We ran B3LYP-D4/C-PCM with 12 explicit outer waters on the [Cr(C$_2$H$_3$N$_3$)(OH)(H$_2$O)$_4$]2+ cation in aqueous media (octahedral, quartet, ligand bound by 1 ring N, protonated at ring N; ligand, in any protonation state: 1,2,4-triazole) and found that its d$_{av}$(Cr–N_ring) is 2.056 angstrom, its ⟨r(Cr–O$_{OH}$)⟩ is 1.910 angstrom, its average Cr–OH₂ bond length is 2.031 angstrom, its count of donated hydrogen bonds to outer-sphere water is 8 and its number of H-bonds accepted by the solute from the outer waters is 3.
We ran B3LYP-D4/C-PCM with 12 explicit outer waters on the [Cr(C$_3$H$_4$N$_2$)(OH)(H$_2$O)$_4$]2+ cation in aqueous media (octahedral, quartet, ligand bound by 1 ring N, protonated at ring N; ligand, in any protonation state: imidazole) and found that its d$_{av}$(Cr–N_ring) is 2.039 angstrom, its ⟨r(Cr–O$_{OH}$)⟩ is 1.925 angstrom, its average Cr–OH₂ bond length is 2.035 angstrom, its count of donated hydrogen bonds to outer-sphere water is 10 and its number of H-bonds accepted by the solute from the outer waters is 3.